DFT results

Q: What does r2SCAN+rVV10 give for the etch step (*Cl)2(*N)AlCl → the surface without it + AlCl3(g) (AlCl3 leaving; once the site has reacted with 3 Cl2) on clean (10-10) surface of AlN (0.93 nm² supercell) (remark: not checked against measurements)?
A: The ΔE_rxn (to separated products) is 2.60 eV.

Q: What does optB88-vdW//r2SCAN+rVV10 give for the reaction MoO2Cl2 → MoO2Cl* + Cl* at a full inhibitor layer of butyl(dimethylamino)dimethylsilane (bound by SiMe2(nBu)(NMe2) → SiC8H20N* + ½ H2; 2.0 per nm²), less one molecule per cell, on clean (110) facet of Mo (surface cell area 1.54 nm²) (remark: not checked against measurements)?
A: The ΔEr for forming the adsorbed products from the non-interacting reactants is -5.11 eV.